Task: estimate the r2SCAN+rVV10 result for a rearranged form of bare β-Ga2O3(010), after adsorbing 10.2 HCl per nm² (1.37 nm² cell) (remark: a rebuilt layer, which a real surface needn't reach; from a provisional projection).
Answer: mean H-O ICOHP for added H bonded to 1 O -9.09 eV and mean hydrogen–oxygen bond order (ICOBI) for added hydrogen bound to 1 O 0.73

Task: estimate the r2SCAN+rVV10 result for initially bare bixbyite In2O3(111), after adsorbing 6.8 HCl per nm² (1.78 nm² cell) (remark: a rebuilt layer, which a real surface needn't reach; from a provisional projection).
Answer: mean H-O ICOHP for added H bonded to 1 O -9.17 eV and mean hydrogen–oxygen bond order (ICOBI) for added hydrogen bound to 1 O 0.75

Q: What does r2SCAN+rVV10 give for an initially bare wurtzite ZnO(101̄0) slab with 8.9 adsorbed HF per nm² (1.34 nm² cell) (remark: a rebuilt layer, which a real surface needn't reach; from a provisional projection)?
A: The mean H-O ICOHP for added H bonded to 1 O is -9.16 eV and the mean hydrogen–oxygen bond order (ICOBI) for added hydrogen bound to 1 O is 0.73.

Q: What does r2SCAN+rVV10 give for initially bare monoclinic HfO2(-111), after adsorbing 3.1 HF per nm² (1.31 nm² cell) (remark: a rebuilt layer, which a real surface needn't reach; from a provisional projection)?
A: The mean H-O ICOHP for added H bonded to 1 O is -9.26 eV and the mean hydrogen–oxygen bond order (ICOBI) for added hydrogen bound to 1 O is 0.75.

Q: What does r2SCAN+rVV10 give for fully dehydroxylated, siloxane-bridged α-quartz SiO₂(0001) following uptake of 2.8 HCl/nm² on the clean surface (1.44 nm² cell) (remark: a rebuilt layer, which a real surface needn't reach; from a provisional projection)?
A: The mean H-O ICOHP for added H bonded to 1 O is -9.54 eV and the mean hydrogen–oxygen bond order (ICOBI) for added hydrogen bound to 1 O is 0.74.

Q: What does r2SCAN+rVV10 give for hydroxylated hexagonal La₂O₃(0001) (rearranged, surface OH) with 6.7 HF/nm² adsorbed (1.20 nm² cell) (remark: a rebuilt layer, which a real surface needn't reach; from a provisional projection)?
A: The mean H-O ICOHP for added H bonded to 1 O is -9.38 eV and the mean hydrogen–oxygen bond order (ICOBI) for added hydrogen bound to 1 O is 0.74.

Q: What does r2SCAN+rVV10 give for initially bare monoclinic ZrO2(-111), after adsorbing 10.5 HCl per nm² (1.33 nm² cell) (remark: a rebuilt layer, which a real surface needn't reach; from a provisional projection)?
A: The mean H-O ICOHP for added H bonded to 1 O is -8.30 eV and the mean hydrogen–oxygen bond order (ICOBI) for added hydrogen bound to 1 O is 0.66.